Simulation summary

crystal	theory	remark	result
hexagonal Zn(10-10)/trigonal SiO<sub>2</sub>(10-10)	r²SCAN+rVV10 with HSE06 band edges	this method failed a lab check: a barrier's change between two metals on one substrate	φ<sub>Bn</sub> 3.82 eV; φ<sub>Bp</sub> 4.04 eV
hexagonal BeO(10-10) covered by cubic K<sub>2</sub>PdCl<sub>6</sub>(111)	r²SCAN+rVV10	-	ideal work of separation (W<sub>sep</sub>) 0.338 J m⁻²; shortest interfacial contact distance 2.45 Å; interface dipole Δ -0.353 eV